Calculated properties

- elementary step Rh(CH2CHCH2)3* → Rh(CH2CHCH2)2* + CH2CHCH2* on Rh(111) at an O precoverage of 5.1 nm⁻², 1.57 nm² cell: r2SCAN+rVV10//rev-vdW-DF2 (remark: the same calculation in rev-vdW-DF2 missed its lab check on clean surfaces' barriers; only an estimate, as no saddle converged; the slab's lower magnetic state isn't used) forward activation barrier from the adsorbed reactant 0.50 eV
- amorphous In-Ga-Zn-O (In:Ga:Zn = 4:2:3), 96 O atoms, defect-free, quenched sample 3: r²SCAN (remark: not checked against measurements; a learned potential made the glass) mean O 1s core-level binding-energy shift in the initial-state approximation for the 3 sites coordinated by 1 Ga and 2 Zn, referenced to the mean of all O sites -0.31 eV, mean O 1s core-level binding-energy shift in the initial-state approximation for the 4 sites coordinated by 2 In and 1 Ga, referenced to the mean of all O sites 0.04 eV, average initial-state O 1s XPS chemical shift from the overall mean binding energy for the 10 atoms coordinated to 2 In, 1 Ga and 1 Zn 0.15 eV, mean O 1s core-level binding-energy shift in the initial-state approximation for the 8 sites coordinated by 2 In and 1 Zn, referenced to the mean of all O sites -0.21 eV, mean O 1s core-level binding-energy shift in the initial-state approximation for the 9 sites coordinated by 2 In and 2 Zn, referenced to the mean of all O sites -0.11 eV, O 1s XPS binding energy shift from the all-O average (initial-state approximation, mean of the 7 sites coordinated to 3 In) -0.36 eV
- gaseous TiCl3(StBu), name: (tert-butanethiolato)trichlorotitanium: ωB97M-V//ωB97X-D3(BJ) (remark: the ion is at best metastable) energy change of the cation on relaxation from the neutral geometry -0.42 eV
- indium zinc oxide (amorphous, 1 In per 2 Zn), In atom (neighbours O at 2.11, 2.15, 2.16 and 2.17 Å; nearest metal Zn at 3.00 Å; 1.97 Å from the defect) with the most spin in its sphere at an O vacancy (charge +1; the missing O was bonded to 2 In and 2 Zn; nearest metals In at 2.0 Å, Zn at 2.3 Å, Zn at 2.5 Å, In at 2.7 Å and Zn at 3.2 Å): LAK on r2SCAN geometries (remark: a learned potential made the glass; it may ionize in a larger cell; this form is never the stable one in HSE06) atomic s spin population ρ_s in the PAW sphere 0.066 electrons, p-projected spin density integrated over the atomic PAW sphere 0.066 electrons, n_d↑ − n_d↓ in the atom's PAW sphere 0.011 electrons
- the reaction cyclo[CH(CH2CH3)CH2CH2CH2CH2]* → cyclo[C(CH2CH3)CH2CH2CH2CH2]* + H* on Ru(0001): r2SCAN+rVV10//rev-vdW-DF2 (remark: not checked against measurements) reaction energy with each species adsorbed separately -0.06 eV
- bare Cu(111), surface Cu atom (bonded to 9 Cu, and to F of the adsorbate; level with the adsorbate-free surface's top heavy atom; one of 6 alike) beside reacted XeF2 (split into Xe (with no bond to the surface) and 2 × F (on Cu)), coverage 1.14 per nm²: r2SCAN ΔSCF on r2SCAN+rVV10 geometries (remark: its lab check passed, but had no case like this; other products may be lower) Cu 2p3/2 BE (vs. E_F, one-point calibration to experiment) 932.38 eV, Cu 2p3/2 BE shift from the substrate signal -0.43 eV, initial-state contribution to the Cu 2p3/2 core-level shift relative to the substrate peak -0.53 eV, ΔBE_final(Cu 2p3/2) vs. substrate peak 0.10 eV
- m-HfO2, substitutional C impurity at the O site, on the O site with 4 Hf neighbours at a mean 2.20 Å, net spin 1 μB at charge +1 and 0 μB at charge 0, in a metastable form at charge +1: HISS (remark: one charge is never the lowest (negative U); the host also self-traps holes; such barriers missed their lab check, and real ones can be far lower) classical hole capture barrier at charge 0 from the configuration coordinate diagram 1.02 eV, nonradiative hole capture barrier in the Marcus approximation, charge state 0 before capture 0.94 eV
- β-Si3N4(0001) with 6.0 NH2 and 6.0 NH per nm², C atom (in C6H19HfN4; bonded to 3 H and C; one of 2 alike) of the adsorbed product of the step N-Hf(NEtMe)3* + N2H4 → N-Hf(NEtMe)2(NHNH2)* + HNEtMe (earlier: Hf(NEtMe)4 binds at N-H and loses NEtMe as HNEtMe), coverage 0.67 per nm²: r2SCAN ΔSCF on r2SCAN+rVV10 geometries (remark: its lab check passed, but had no case like this; the product may have lower forms) C 1s core-electron binding energy (CEBE) from the adsorbate-free substrate's vacuum level on a scale anchored to one measured line 288.62 eV
- gas-phase dissociative electron attachment e⁻ + Sn(OtBu) → Sn⁻ + OtBu: CCSD(T)//ωB97X-D3(BJ) (remark: not checked against measurements) thermodynamic energy threshold E_thr at 0 K 2.07 eV
- amorphous In-Ga-Zn-O (In:Ga:Zn = 1:4:1), interstitial H (charge 0; as H on metal; nearest metals Zn at 2.0 Å, Ga at 2.1 Å, Ga at 2.6 Å, Ga at 2.9 Å and Ga at 3.2 Å): r²SCAN (remark: not checked against measurements; a learned potential made the glass; this form is never the stable one in HSE06) RMS field spread σ_B of the whole In, Ga and H EPR hyperfine pattern about its center of gravity 20.8 mT, rms EPR linewidth ΔB_rms (whole pattern, In, Ga and H hyperfine structure, top-contributing nucleus left out) 4.2 mT, normalized participation ratio of the spin density (~170-atom cell) 0.024
- gaseous MnI(CO)5, name: pentacarbonyliodomanganese: ωB97M-V//ωB97X-D3(BJ) contribution of iodine 5p atomic orbitals to the molecular orbital that loses an electron on vertical ionization 76 %, contribution of manganese 3d atomic orbitals to the molecular orbital that loses an electron on vertical ionization 20 %, rms radius of the hole orbital for vertical ionization 1.9 Å
- Zn-Si co-doped wurtzite AlN with 8.33% Zn and 8.33% Si on the cation sites, (0001) film at 0% biaxial strain, one quasi-random Al40Zn4Si4N48 cell, lowest unconstrained path found for polarization reversal in 48 formula units: r2SCAN+rVV10 (remark: not checked against measurements) ferroelectric switching barrier 90.7 meV per formula unit
- a stack of GeO2 on Ge(110), interface 2: TASK (remark: one small model of the interface; the same calculation in HSE06 missed its lab check) ΔE_v (Ge VBM − a-GeO2 VBM) 2.99 eV, conduction band step going from Ge up to amorphous GeO2 1.51 eV
- 4H-SiC(0001), with one H on each top Si atom, after replacing 3.1 H per nm² by F, reaction H(surface) + HF(g) → F(surface) + H2(g), 0.98 nm² cell: rev-vdW-DF2//r2SCAN+rVV10 (remark: r2SCAN+rVV10 missed its lab check on metals; on the hexagonally stacked one of this polytype's two terraces) average reaction energy from zero to this coverage -1.28 eV, avg. reaction energy, initial coverage 1.0 nm⁻², final coverage as stated -1.27 eV
- tetragonal (P42/nmc) phase of Hf0.5Zr0.5O2 doped with Mg on 6.25% of cation sites, with 3.12% of the O sites vacant for charge compensation, clamped to the polar phase's (111) plane at +2% biaxial strain, in its own lowest orientation, one quasi-random Hf15Zr15Mg2O62 cell: r2SCAN+rVV10 (remark: the tetragonal cell is distorted, and is tetragonal only on average) mass density ρ 7.856 g/cc, effective polar phonon frequency 264 cm^-1
- grain-boundary Cl in bcc Mo (Σ5 (001) twist), interstitial, 1.01 solute atoms per nm²: PBEsol + Landauer transport (remark: the same calculation in r2SCAN missed its lab check on pure metals' clean boundaries; may not be converged) excess specific resistance relative to the clean boundary 0.060 fΩ m², ASR (area-specific resistance) 1.13 fΩ m², mean electron reflectivity 59.0 %, specific Landauer conductance (per unit area) 0.5211 ×10¹⁵ S/m²
- the gas-phase dissociation ZnH(OSiMe3) → ZnH + OSiMe3: ωB97M-V//ωB97X-D3(BJ) (remark: not checked against measurements) BDE(0 K) 4.57 eV
- bare NiSi(010), in the setting Pnma, whose b is the shortest axis, intact adsorbed AlH3(NMe3), coverage 0.89 per nm²: r2SCAN on r2SCAN+rVV10 geometries (remark: the thin slab distorts; the surface is metastable, as it has a lower form; at best metastable, as a reacted form is lower) work function Φ of the adsorbate/substrate system 2.66 eV
- gas-phase reaction LaCp2(CF3) → LaCp2 + CF3: a collision-limit estimate on ωB97M-V//PBE0-D3(BJ) (remark: not checked against measurements) upper limit of log10 k∞ (k∞ in s⁻¹) at 200 °C -21.6, upper limit of log10 k∞ (k∞ in s⁻¹) at 300 °C -14.7, upper limit of log10 k∞ (k∞ in s⁻¹) at 400 °C -9.8
- diamond cubic Si, C in an interstitial position complexed with C in an interstitial position, charge -1, spin 1/2, about Cs symmetry, nucleus: Si with 2 C at 1.78 to 1.86 Å and 3 Si at 2.32 to 2.48 Å, 1.86 Å from the atom with the most spin, mean of 2 alike: r2SCAN on HSE06 geometries (remark: the isotropic part lacks core polarization) A_iso(²⁹Si) 26.9 MHz, ²⁹Si anisotropic HFCC A_aniso (A∥ = A_iso + 2A_aniso) -0.95 MHz
- isolated neutral Ti–Ga diatomic system, lowest electronic state found, head-on collision, by centre-of-mass energy: scalar-relativistic LDA (remark: not checked against measurements) classical turning point at 1 eV 1.802 Å, classical turning point at 3 eV 1.687 Å, classical turning point at 10 eV 1.480 Å, classical turning point at 30 eV 1.247 Å, classical turning point at 100 eV 0.982 Å, classical turning point at 300 eV 0.740 Å
- gas-phase protolysis CoCp2 + N2H4 → Co(NH2NH)Cp + CpH: transition-state theory with Eckart tunneling on r2SCAN-D4//ωB97X-D3(BJ) (remark: the same calculation in ωB97M-V missed its lab check on rates) log10 k at 100 °C (high-pressure limit, k in cm³ molecule⁻¹ s⁻¹) -27.0, log10 k at 200 °C (high-pressure limit, k in cm³ molecule⁻¹ s⁻¹) -24.2, log10 k at 300 °C (high-pressure limit, k in cm³ molecule⁻¹ s⁻¹) -22.4, log10 k at 400 °C (high-pressure limit, k in cm³ molecule⁻¹ s⁻¹) -21.1
- gaseous dmp, name: 3-dimethylaminopropyl radical: ωB97M-V without VV10//ωB97X-D3(BJ) (remark: not checked against measurements) static isotropic electronic polarizability α_iso 11.2 Å³
- unsupported w-ZnO(10-10) film (P6_3mc, 6 cation layers), 2×1 cell, with 2 HCl taken up on each face per 34 Å² cell: PBEsol on r2SCAN+rVV10 geometries (remark: not checked against measurements) surface energy γ (mean of both faces, relative to the crystal and free HCl at 0 K) -0.7 J/m2, energy above the bulk hexagonal wurtzite phase (P63mc) plus free HCl at 0 K -116.5 meV per cation, adsorption energy per HCl relative to the bare film (negative if favorable) -1.747 eV